[RPBE//r2SCAN+rVV10] (101) α-cristobalite SiO2 bearing 4.9 OCH3 groups per nm², etch step (*O)3Si(OCH3) + HF(g) + NH3(g) → (*O)3SiF + CH3OH(g) + NH3(g) (HF replacing OCH3, with NH3 as the proton's relay), cell area 1.63 nm² (remark: not checked against measurements): co-adsorption energy of both molecules before reaction (negative if bound) = -0.40 eV, reaction energy (from the separated reactants to the separated products) = -0.55 eV, reaction energy (from the separated reactants to the adsorbed products, before desorption) = -0.70 eV, desorption energy of both gaseous products = 0.15 eV
[PBEsol ΔSCF on r2SCAN+rVV10 geometries] clean (-111)-oriented monoclinic ZrO2 surface, Si atom (bonded to H and 3 Cl, and to O of the surface) of intact adsorbed SiHCl3, 0.75 nm⁻² coverage (remark: its lab check passed, but had no case like this; at best metastable, as a reacted form is lower): core-level Si 2p3/2 binding energy (from the vacuum level of the adsorbate-free surface, calibrated to one measured line) = 107.81 eV
[DFT (PBEsol)] cluster of 3 Ti atoms on the bare monoclinic HfO2(-111) surface, minimum-energy configuration found, non-reacted with the surface (remark: the same calculation in r2SCAN+rVV10 missed its lab check): energy per atom relative to the bulk metal = 1.49 eV, binding energy per atom against free atoms (positive if bound) = 4.34 eV
[detailed balance with unit sticking on r2SCAN+rVV10//rev-vdW-DF2] CH3I adsorbed on the (010) surface of ScSi with mixed Sc/Si termination (lattice parameters c < a < b) (remark: the same calculation in rev-vdW-DF2 missed its lab check on binding energies): log10 of the desorption rate constant in s⁻¹ (200 °C) = 5.5, log10 of the desorption rate constant in s⁻¹ (300 °C) = 7.0, log10 of the desorption rate constant in s⁻¹ (400 °C) = 8.1